When orthorhombic Nb4V2Si5 (niobium vanadium silicide) (Ibam, no. 72) is calculated with r2SCAN, the crystallographic density D_x is 6.35 g/cm³, the decomposition energy (negative if stable) is -15 meV per atom, the cohesive energy is 5.99 eV per atom and the D(E_F) is 0.56 per eV per atom.
When SrCrTiO6 (P-1) is calculated with r2SCAN, the crystallographic density D_x is 4.11 g/cm³, the decomposition energy (negative if stable) is 144 meV per atom and the cohesive energy is 5.67 eV per atom.